Simulation summary

formula  space group  case  theory  heat-carrier mean free path (median) [nm]  κ-weighted median phonon speed [km/s]  τ_median of heat-conducting phonons [ps]
orthorhombic Mg₃MnN₄  Pmn2₁, No. 31  absolute temperature 600 K  r²SCAN  31  4.0  6.9
SrCaSi  Pnma  at 300 K  r²SCAN  32  2.5  12
rhombohedral Rb₄CaBr₆  R3̄c, No. 167  absolute temperature 300 K  r2SCAN+rVV10  6.6  1.4  3.9
ZnMoN2  P63/mmc  at 600 K  r²SCAN  5.5  3.7  1.3
rhombohedral MoO₂  R3m, No. 160  absolute temperature 300 K  r2SCAN+U+rVV10  140  4.9  23
tavorite LiFe(PO₄)(OH)  -  absolute temperature 300 K  r2SCAN+U  31  3.8  7.0
SrCu2O4  I41/a  at 600 K  r²SCAN  31  3.0  9.2
rhombohedral Y₆PtO₁₂  R3̄, No. 148  absolute temperature 600 K  r²SCAN  14  3.2  4.2
In(TeO3)F  P21/c  at 300 K  r2SCAN+rVV10  30  2.0  13
monoclinic Na₅ReO₆  C2/m, No. 12  absolute temperature 300 K  r²SCAN  13  2.8  4.9
LuAsO4  I41/amd  at 600 K  r²SCAN  23  3.1  7.2
monoclinic Dy₂O₂(SO₄)  C2/c, No. 15  absolute temperature 600 K  r²SCAN  4.2  2.2  2.2